Within EAM (force field), PtCoNiCu$_{3}$ [Cm, #8] is found to have a volume of 12 Å³ per atom.